Q: What does r2SCAN+rVV10//rev-vdW-DF2 give for CH3C(C)CO_ads on ruthenium (0001) (remark: the same calculation in rev-vdW-DF2 missed its lab check)?
A: The formation energy (against CH4(g), H2O(g) and H2(g)) is 3.83 eV.

Q: What does hybrid DFT (HSE06) give for one F atom replacing one O atom in a-InGaZnO4 at a reduced density of 5.24 g/cm³ (averaged over 3 sites with the defect anion coordinated by 1 In and 1 Zn, EF at the CBM, referenced to ½F2 and ½O2) (remark: a learned potential made the glass; not checked against measurements; some of its traps are shallow in r2SCAN, and may ionise in a larger cell)?
A: The formation energy (charge -1) is 0.05 eV.

Task: estimate the optB88-vdW//rev-vdW-DF2 result for CH2CHO_ads on molybdenum (321) (remark: the same calculation in rev-vdW-DF2 missed its lab check).
Answer: formation energy (against CH4(g), H2O(g) and H2(g)) 0.37 eV

Q: What does optB88-vdW//rev-vdW-DF2 give for the oxygen adatom on the (111) face of rhodium with a pre-existing C5H5 adlayer of 1.3 rings per nm² (simulation cell of 1.57 nm² in the surface plane) (remark: the same calculation in rev-vdW-DF2 missed its lab check on clean surfaces)?
A: The formation energy (against H2O(g) and H2(g)) is 0.15 eV.